Simulation summary

ZrSnSi2O8 (space group I-4) (-1.5% biaxial strain in the (001) plane) was studied in hybrid DFT (HSE06), where its computed direct band gap equals 4.991 eV and its 50th-percentile optical transition energy equals 11.90 eV. Within hybrid DFT (HSE06), Ga3AlN3P (space group R3m, #160) (biaxially strained by -1% in the (0001) plane) is found to have a computed direct band gap of 0.878 eV, an E_strain of 3.142 meV per atom and a mean in-plane stress (negative in compression) of -3.760 GPa. Within B3PW91, InAl3SbAs3 (space group Pmm2, #25) is found to have a computed direct band gap of 1.911 eV. ordered Sr0.5Ca0.5F2 (space group Cmcm, #63) was studied in hybrid DFT (HSE06), where its computed direct band gap equals 7.448 eV. Al8PAs4Sb3 (space group R3m) (on the lattice of Ga8PAs4Sb3) was studied in DFT (r2SCAN), where its computed direct band gap equals 0.964 eV. C8H7NO2 (space group P2_1, #4) was studied in HSE06+D3(BJ), where its computed direct band gap equals 3.466 eV. BaGe2As2 (space group P42mc) (+4.5% shear strain between [001] and [100]) was studied in hybrid DFT (HSE06), where its computed direct band gap equals 0.968 eV, its E_strain equals 5.439 meV per atom and its stress in shear equals 1.444 GPa. CuGaP2Se6 (space group P-31c, #163) was studied in r2SCAN+D3(BJ), where its computed direct band gap equals 0.462 eV. SrMgO4 (space group C2) was studied in RS-DDH, where its computed direct band gap equals 6.593 eV and its 50th-percentile optical transition energy equals 13.13 eV. Al2TiO5 (space group Pnnm) was studied in DD-PBE0, where its computed direct band gap equals 6.664 eV. CaAg2S2 (space group P-3m1, #164) (under 5 GPa) was studied in HSE03, where its computed direct band gap equals 1.772 eV, its reciprocal of the direction-averaged inverse hole effective mass equals 0.459 m_e and its 50th-percentile optical transition energy equals 6.311 eV. KMgCuSe2 (space group P2/c, #13) was studied in DD-PBE0, where its computed direct band gap equals 3.686 eV. alpha-MgCl2 (space group R-3m) was studied in rev-vdW-DF2, where its computed direct band gap equals 5.405 eV. In the lab, it shows a band gap of 9.2 eV. Within HSE12, Pt2Ge2TeSe (space group P2_1, #4) is found to have a computed direct band gap of 1.183 eV. CaLu2ZrO6 (space group R3) was studied in GAM, where its computed direct band gap equals 4.676 eV. C26H10N4 (space group P-1, #2) (under 6 GPa) was studied in r2SCAN50 (remark: doubtful: the k-mesh, or the interpolation on it, may be too coarse), where its computed direct band gap equals 2.332 eV.